[DFT-HSE06] Hf2AgCu in P4mm: ΔHf = -0.11 eV per atom
[DFT-r2SCAN] SrLaNi4 in F-43m: ΔHf = -0.09 eV per atom
[MS2] CaMoSe4 in I41/a (remark: doubtful: it includes the strain energy of another functional's geometry): ΔHf = -0.66 eV per atom
[optB86b-vdW] WCoAl5 in P4/mmm: ΔHf = -0.18 eV per atom
[r²SCAN+D3(BJ)] FrInS2 in C2/c: ΔHf = -1.17 eV per atom
[DFT-r2SCAN] WPt2Cu in Pmmm: ΔHf = -0.19 eV per atom
[SOGGA] In3Ga2P2Sb3 in R3m: ΔHf = -0.03 eV per atom
[DFT (LDA)] GaAl5N5Sb in P3m1: ΔHf = -1.25 eV per atom
[mBEEF] V3Ge2Sn in P3m1 (remark: doubtful: it includes the strain energy of another functional's geometry): ΔHf = 0.33 eV per atom
[PET-OMat-S (machine-learned potential)] SrPb3Te4 in Cmmm: ΔHf = -0.74 eV per atom
[DFT-PBEsol] LaZnGe in P6/mmm: ΔHf = -0.54 eV per atom
[PET-OMat-S (machine-learned potential)] MnGe4S2Se3 in R3m (remark: not the ground state): ΔHf = -0.26 eV per atom
[DFT (LDA)] Ti2GeSi in Pmma: ΔHf = -0.44 eV per atom
[DFT (LDA)] LaY5Sc2O12 in P1 (remark: doubtful: it includes the strain energy of another functional's geometry): ΔHf = -3.92 eV per atom
[PET-OMat-S (machine-learned potential)] Ru4GeSi in P4/mmm: ΔHf = 0.08 eV per atom
[rVV10] HfSe2I2 in C2/m: ΔHf = -1.00 eV per atom